Formula, Space group, Case, Functional, Electronic density of states near the Fermi level (within about 0.2 eV) [states/eV per atom]
MoAs2 (molybdenum diarsenide), "Cmc2_1, orthorhombic", -, DFT-r2SCAN, 0.170
HgGeSb2, "I-42d, tetragonal", -, GAM, 0.098
La5PSb4(100) surface, "I4/mmm, tetragonal", 9.0 Å film, DFT-PBEsol, 0.306
CaAuGa, -, "thin (100)-oriented layer, about 8 Å thick (on the ordered crystal's own axes), with Sr for the outermost Ca", DFT-PBEsol, 0.626